Formula; Space group; System; Functional; ε_trans along [010] at ε_axial = +1% [%]; ε_trans along [010] at ε_axial = +2.5% [%]; ε_trans along [010] at ε_axial = +5% [%]; ε_trans along [010] at ε_axial = +7.5% [%]; ε_trans along [010] at ε_axial = +10% [%]; ε_trans along [010] at ε_axial = +12.5% [%]
titanium mononitride (TiN); Fm-3m, no. 225; periodically ordered alloy containing 1 W_Ti per 8 Ti lattice sites, neutral Ti7WN8 cell of symmetry Fm-3m, in tension along [100], other stresses relaxed; r²SCAN; -0.2; -0.4; -0.8; -1.1; -1.5; -1.8